At the PBEsol level, RhCo2 (C2/m) shows a magnetic moment of 1.22 μB/atom. At the revPBE level, Fe₄CoNi₃ (P4mm) ((100) biaxial strain, ε_∥ = +2.4%, ε_⊥ = 0) shows a magnetic moment of 1.75 μB/atom. At the PBE+D3(BJ) level, Re₄Se₅Te₃ (P3m1) shows a magnetic moment of 0.07 μB/atom. According to PBE, TiV (Cmmm) (with the lattice vectors of TiNb) has a magnetic moment of 0.29 μB/atom. At the PBEsol level, CrS₂ (Pa3̄) shows a magnetic moment of 0.68 μB/atom. At the PBEsol level, La2FeTiO6 (P4/mmm) (remark: doubtful) shows a magnetic moment of 0.16 μB/atom. At the AM05 level, ScTaFe3Pt3 (P-4m2) (-1% biaxial strain in the (001) plane) shows a magnetic moment of 0.71 μB/atom. At the PBE level, Fe₂Co₂Ni (I4mm) shows a magnetic moment of 1.86 μB/atom. At the SCAN level, WVS₄ (P6̄m2) (-3% equibiaxial strain in (0001)) shows a magnetic moment of 0.16 μB/atom. At the PBE level, Y₂NiTiO₆ (P4/mmm) (remark: not the ground state) shows a magnetic moment of 0.05 μB/atom. At the vdW-DF-cx level, hcp Ni (collinear AFM, moments changing sign from one (112̄0) plane to the next) shows a magnetic moment of 0.00 μB/atom. In the lab, Ni (Fm-3m) shows a saturation moment per atom of 0.6 μB (bulk value). At the PBEsol level, NbMnP (Pnma) shows a magnetic moment of 0.34 μB/atom. According to PBE+U, clinopyroxene NaCrGe₂O₆ has a magnetic moment of 0.30 μB/atom. According to PBE, CdCu₂O₃ (I4̄m2) has a magnetic moment of 0.33 μB/atom. According to r2SCAN, VSnS4 (P2/m) (on the lattice of VSnSe4) has a magnetic moment of 0.00 μB/atom. According to MS2, MoSbF (P6̄m2) has a magnetic moment of 0.08 μB/atom.